First-principles data

When Pb1 S4 Si1 [I-4] is calculated with GLLB-SC, the average electron effective mass is 0.82 m_0.
We ran TASK on tetragonal MgAl<sub>2</sub>Se<sub>4</sub> [P-42m] and found that its average electron effective mass is 0.40 m_0.
When K2CaZnF6 [Fm-3m] is calculated with PBEsol+D3, the average electron effective mass is 0.53 m_0.
When Au1 Li1 Mo1 O4 [I-4] is calculated with DFT-PBEsol, the average electron effective mass is 0.83 m_0.
When rhombohedral YSc<sub>2</sub>Ga<sub>2</sub>N<sub>5</sub> [R-3m] is calculated with DFT-r2SCAN, the average electron effective mass is 0.43 m_0.
We ran AM05 on triclinic SrAu<sub>2</sub>SiSSe<sub>3</sub> [P1] and found that its average electron effective mass is 0.25 m_0.
We ran DFT-r2SCAN on monoclinic Na<sub>4</sub>Cd<sub>2</sub>S<sub>2</sub>TeSe [Cm] and found that its average electron effective mass is 0.17 m_0.
When rhombohedral Rb<sub>2</sub>LuGaCl<sub>6</sub> [R-3] is calculated with DFT-r2SCAN, the average electron effective mass is 0.83 m_0.
When rhombohedral Ag<sub>3</sub>TeF [R3] is calculated with AK13, the average electron effective mass is 0.51 m_0.
We ran DFT-PBEsol on tetragonal ZnCdAt<sub>4</sub> [I-4] ((1+1) SL) and found that its average electron effective mass is 0.16 m_0.
We ran DFT-r2SCAN on monoclinic SnTaNbSO<sub>5</sub> [Cm] and found that its average electron effective mass is 1.04 m_0.
We ran r²SCAN+D3(BJ)-ATM on tetragonal Fr<sub>2</sub>CsH<sub>3</sub> [I4/mmm] and found that its average electron effective mass is 0.42 m_0.
We ran DFT-r2SCAN on tetragonal Sr<sub>2</sub>ScAgF<sub>8</sub> [I4/mmm] and found that its average electron effective mass is 0.75 m_0.
When Mg2BeHgZn2S6 [C2] is calculated with DFT-r2SCAN, the average electron effective mass is 0.25 m_0.
When trigonal Pb<sub>2</sub>CdS<sub>2</sub>Se [P-3m1] is calculated with DFT-HSE06, the average electron effective mass is 0.26 m_0.
We ran PBEsol+D3 on ZnSb2S [R3m] (remark: doubtful: the gap is so narrow that the bands may be inverted) and found that its average electron effective mass is 0.27 m_0.
When monoclinic MgOCl [C2/m] is calculated with rVV10 (remark: doubtful), the average electron effective mass is 0.80 m_0.
We ran AM05 on Au1 Cl2 K1 [P63/mmc] and found that its average electron effective mass is 0.71 m_0.
We ran PBEsol+D3(BJ) on BaHfSb2O8 [P-3m1] and found that its average electron effective mass is 0.42 m_0.
When orthorhombic Fr<sub>2</sub>SeS<sub>2</sub> [Cmc2<sub>1</sub>] is calculated with r²SCAN+D3(BJ)-ATM+SOC, the average electron effective mass is 0.60 m_0.
We ran TASK on tetragonal LuScO<sub>2</sub>S [P4mm] and found that its average electron effective mass is 0.92 m_0.
When orthorhombic CaMg<sub>2</sub>CdO<sub>4</sub> [Cmmm] is calculated with DFT-r2SCAN, the average electron effective mass is 0.32 m_0.
When Cu2GaAlTe4 [I-42m] is calculated with TASK, the average electron effective mass is 0.23 m_0.
When CsKSe [P4/nmm] is calculated with DFT-PBEsol, the average electron effective mass is 0.27 m_0.